* rhombohedral SrMgNiGa intermetallic [R3m, no. 160]: MACE-MPA-0 (machine-learned potential) G$_H$ 18.61 GPa, E$_{VRH}$ 47.89 GPa, elastic modulus C$_{11}$ 79.87 GPa, elastic modulus C$_{12}$ 30.91 GPa, elastic modulus C$_{13}$ 25.21 GPa, elastic modulus C$_{33}$ 38.75 GPa
* Ni5GeAl [P4/mmm]: PET-OMat-S (machine-learned potential) G$_H$ 48.67 GPa, E$_{VRH}$ 131.9 GPa, elastic modulus C$_{11}$ 209.5 GPa, elastic modulus C$_{12}$ 104.7 GPa, elastic modulus C$_{13}$ 143.5 GPa, elastic modulus C$_{33}$ 162.3 GPa
* wolframite-type ScNbO$_4$: DFT (PBEsol) G$_H$ 65.37 GPa, E$_{VRH}$ 174.3 GPa, polycrystalline Poisson's ratio ν (Hill average) 0.333, polycrystalline longitudinal sound velocity 7.347 km s⁻¹, isotropic aggregate V$_S$ 3.673 km s⁻¹, Debye temperature from elastic constants 543.0 K
* monoclinic ordered Cd$_{0.5}$Zn$_{0.5}$AlInO$_4$ [Cm, no. 8]: DFT (PBEsol) G$_H$ 40.84 GPa, E$_{VRH}$ 112.9 GPa, maximum phonon frequency at Γ (simulation cell) 706.4 cm-1, mixing energy relative to CdZnIn$_4$O$_8$ and CdZnAl$_4$O$_8$ in the R3m structure 71.59 meV per atom, polycrystalline Poisson's ratio ν (Hill average) 0.382, polycrystalline longitudinal sound velocity 5.968 km s⁻¹